PBEsol predicts that palladium diphosphide (C2/c) has a bulk modulus of 123 GPa.
MN15-L predicts that Al3 Cu1 Mo1 Nb1 (R3m) has a density of states within about 0.2 eV of the Fermi level of 0.305 states/eV per atom.
r2SCAN gives Ba4PBr5 (Immm) a highest zone-centre vibration of the computed cell of 205.3 cm⁻¹.
PBEsol gives Hf2ZrInC (P4/mmm) a lowest optical phonon at the zone centre (negative if imaginary) of 122.8 cm⁻¹.
PBEsol gives Sn3P4 (P-43m) a hole mass (harmonic mean over directions) of 0.373 m_e, a shear modulus (Hill average) of 29.19 GPa, a Young's modulus (Hill average) of 71.39 GPa, an elastic constant C11 of 69.22 GPa and an elastic constant C12 of 29.79 GPa.
PBEsol gives Ge5SSe3Te (R3m) (remark: doubtful: it relaxed to a cell whose proportions differ from the given one's by over 8%) a calculated smallest direct gap of 0.321 eV.
vdW-DF3-opt2 gives wurtzite ZnS (P63mc) (+4.5% shear strain between [1-100] and [0001]) an energy relative to the unstrained cell of 3.348 meV/atom and a shear stress of 1.209 GPa.
r2SCAN predicts that Sn1 Ta1 V2 (Cmcm) has a volume of 16.2 Å³/atom.